Calculated properties

Cu2PdSn(010) (P2_1/m), film 8.8 angstroms in thickness by DFT (PBEsol) → surface energy 1.15 J m⁻²
L10 TiAl(110), film 14.0 angstroms in thickness by DFT (PBE) → electron work function 4.05 eV